Calculated properties

- Y₂MgMnO₆ (C2/m), (111) facet, terminated by O over O and O: r2SCAN+U energy of filled surface states above the top of the valence band 0.32 eV, E_CBM − E_SS (lowest unoccupied surface state) 0.95 eV, directionally averaged tensile surface stress 1.4 N/m
- La2NiMnO6 (P21/c), (010) surface, ending in 2 O over La2NiMnO2: r2SCAN+U energy of filled surface states above the top of the valence band 0.13 eV, E_CBM − E_SS (lowest unoccupied surface state) 0.42 eV, directionally averaged tensile surface stress 0.8 N/m
- Ge₂ON₂ (Cmc2₁), (100) facet, terminated by a half-occupied layer of O over Ge: r2SCAN meta-GGA energy of filled surface states above the top of the valence band 1.72 eV, E_CBM − E_SS (lowest unoccupied surface state) 0.28 eV, directionally averaged tensile surface stress -1.4 N/m
- ScGa(BO3)2 (R-3), (10-14) surface, ending in O over O and ScGaB2O2: r2SCAN meta-GGA energy of filled surface states above the top of the valence band 0.58 eV, directionally averaged tensile surface stress 1.8 N/m